Computed values

1. non-crystalline (Ta2O5)0.493(HfO2)0.418(SiO2)0.09: r²SCAN (remark: a learned potential made the glass) static dielectric constant 15.5
2. non-crystalline Ge48Se46S6 (at.%): r²SCAN with HSE06's shift (remark: a learned potential made the glass) n (λ = 1550 nm) 3.454
3. non-crystalline Al0.77Si0.18Zr0.05O0.709N0.604: r²SCAN (remark: a learned potential made the glass) static dielectric constant 10.2
4. non-crystalline In16Ge18Te35S31 (at.%): r²SCAN+rVV10 (remark: a learned potential made the glass) density (d) 4.857 g/cm³, tensile modulus 28.0 GPa, mean coordination number 3.05, energy of formation ΔE_f -0.237 eV per atom
5. amorphous Si61H33N6 at 1.900 g/cm³: r²SCAN with HSE06's shift (remark: a learned potential made the glass; this method failed a lab check: refractive index) n (λ = 633 nm) 3.226
6. non-crystalline (PbO)0.388(TiO2)0.362(Bi2O3)0.131(La2O3)0.119: r²SCAN with HSE06's shift (remark: a learned potential made the glass) calculated optical band gap (Tauc) 3.26 eV, n (λ = 633 nm) 2.337
7. non-crystalline Hf0.75Si0.25O1.556N0.296: r²SCAN (remark: a learned potential made the glass) static dielectric constant 15.1
8. non-crystalline Ge27As23Se31S19 (at.%): r²SCAN+rVV10 (remark: a learned potential made the glass) density (d) 4.032 g/cm³, tensile modulus 20.8 GPa, mean coordination number 2.76, mean bond length 2.378 angstrom, energy of formation ΔE_f -0.131 eV per atom